{"compound": "TiZrS4", "space_group": "P3m1", "system": "-0.75% axial strain in the [11-20] direction", "method": "PBE+D3(BJ)", "lowest zone-center optical phonon frequency (negative if imaginary) [cm⁻¹]": 20.62}
{"compound": "CuZn2GaS4", "space_group": "I-42m", "system": "[001] axis strained by +2%, remaining dimensions unchanged", "method": "PBEsol", "lowest zone-center optical phonon frequency (negative if imaginary) [cm⁻¹]": 87.90}
{"compound": "CdZnSeTe", "space_group": "Pmm2", "method": "LDA", "lowest zone-center optical phonon frequency (negative if imaginary) [cm⁻¹]": 46.63}
{"compound": "Al2PAs", "space_group": "R3m", "system": "in the Ga2PAs lattice", "method": "GFN1-xTB (tight binding)", "lowest zone-center optical phonon frequency (negative if imaginary) [cm⁻¹]": 76.48}
{"compound": "ZrSSe", "space_group": "P3m1", "system": "-1.2% axial strain in the [11-20] direction", "method": "PET-OMAD-S+D3(BJ) (machine-learned potential)", "lowest zone-center optical phonon frequency (negative if imaginary) [cm⁻¹]": 127.2}
{"compound": "In2AlP3", "space_group": "P3m1", "system": "in the In2AlAs3 lattice", "method": "r2SCAN", "lowest zone-center optical phonon frequency (negative if imaginary) [cm⁻¹]": 56.72}
{"compound": "LiZnN (lithium zinc nitride)", "space_group": "F-43m", "system": "-0.8% equibiaxial strain in (110)", "method": "PBEsol", "lowest zone-center optical phonon frequency (negative if imaginary) [cm⁻¹]": 339.5}
{"compound": "ZnGeN2 (zinc germanium nitride)", "space_group": "R3m", "system": "pressure: 10 GPa", "method": "PET-OMat-S (machine-learned potential)", "lowest zone-center optical phonon frequency (negative if imaginary) [cm⁻¹]": 117.3}
{"compound": "SiO2 (silica)", "space_group": "P3121", "system": "+1.2% equibiaxial strain in (0001)", "measured": "unstrained SiO2 (quartz, P3121): size of the birefringence 0.009 (amethyst quartz); unstrained SiO2 (α-quartz, P3121): electronic permittivity 2.4, refractive index 1.5442 (at 589.2 nm)", "method": "LDA", "lowest zone-center optical phonon frequency (negative if imaginary) [cm⁻¹]": 125.1, "relative permittivity εr (electronic contribution, averaged over directions)": 2.499, "orientationally averaged refractive index in the long-wavelength limit": 1.581, "extraordinary minus ordinary refractive index": 0.007}
{"compound": "SnCSi6", "space_group": "P-42m", "method": "SevenNet-l3i5 (machine-learned potential)", "lowest zone-center optical phonon frequency (negative if imaginary) [cm⁻¹]": 90.39}
{"compound": "FeNi2", "space_group": "I4/mmm", "method": "PBE", "lowest zone-center optical phonon frequency (negative if imaginary) [cm⁻¹]": 171.9}
{"compound": "InSbS3", "system": "nanosheet", "method": "MACE-MPA-0 (machine-learned potential)", "lowest zone-center optical phonon frequency (negative if imaginary) [cm⁻¹]": 31.31}